Simulation summary

Ca3NiAl3Si2 (P-62m), (10-10) surface, 11.8 Å film by DFT (PBEsol) → surface energy σ 1.17 J/m2
tetragonal Ti3Pd4 (#139), (0 0 1)-oriented surface, 10.2 Å film by MEAM (force field) → surface energy σ 2.75 J/m2
Zr2S3 (R-3), (11-20) surface, 9.2 Å film by MACE-MPA-0 (machine-learned potential) → surface energy σ 0.67 J/m2
TaRuRhGa (I-4m2), (100) surface, 10.3 Å film by TM (remark: doubtful: it includes the strain energy of another functional's geometry) → surface energy σ 2.90 J/m2